DFT results

[PBEsol] Fe3CoIn4 (P4/mmm) (remark: doubtful): magnetic moment = 0.69 μB/atom
[PBEsol] Ta4FeCo (I422): volume = 15.1 Å³/atom
[PET-OMat-S (machine-learned potential)] BaCuSb (P63/mmc): elastic constant C44 = 26.41 GPa, Poisson's ratio (Hill average) = 0.234, longitudinal speed of sound in a polycrystal = 3.744 km/s, transverse speed of sound in a polycrystal = 2.206 km/s, elastic Debye temperature = 235.4 K
[r2SCAN] CuAgAs2S2 (Pmc21), 1:1 superlattice: volume = 21.2 Å³/atom
[PET-OMat-S (machine-learned potential)] Hf2GaC (R3m): volume = 16.5 Å³/atom
[r2SCAN] Ti2CoAl2 (I4mm): formation energy = -0.44 eV/atom
[PBEsol] RhPtAg (P2/c), 2 + 2 superlattice: bulk modulus = 217 GPa
[r2SCAN] CoPt2 (I4/mmm): density of states within about 0.4 eV of the Fermi level = 0.760 states/eV per atom, spin polarisation near the Fermi level = -47.04 %, largest spin moment on one atom = 2.226 μB
[PBEsol] Ba2Sr2Hg3Ga (Pmm2), 1:1 superlattice: density of states within about 0.4 eV of the Fermi level = 0.825 states/eV per atom
[HSE06] AlGaSSe2 (Pmm2), 2:2 superlattice: volume = 27.7 Å³/atom
[r2SCAN] Sc6Ru4FeCo (P4/mmm), 2:2 superlattice (remark: doubtful): calculated band gap = 0.00 eV
[PBEsol] NiPtAu2Ag4 (Pm), 1 + 1 superlattice: density of states within about 0.4 eV of the Fermi level = 0.556 states/eV per atom